Task: estimate the PBE+D3(BJ) result for a 2D sheet of monoclinic TaWS<sub>4</sub> (tantalum tungsten sulfide) in No. 8 (3 layers).
Answer: electron work function 5.85 eV

Q: What does PBE0@PBE give for the (100) t-zirconia surface (3.6 Å film)?
A: The valence band maximum below the vacuum level is 7.66 eV.

Task: estimate the GGA-PBEsol result for a 2D sheet of SnGeH.
Answer: conduction band minimum below the vacuum level 4.61 eV

Q: What does GGA-PBE give for fluorine on the oxygen site (F<sub>O</sub>) (site 3 of 4) in rhombohedral SrCaIr<sub>3</sub>O<sub>8</sub> (strontium calcium iridium oxide) in No. 160 (1 in 16)?
A: The density of states within about 0.4 eV of the Fermi energy is 0.443 states/eV per atom.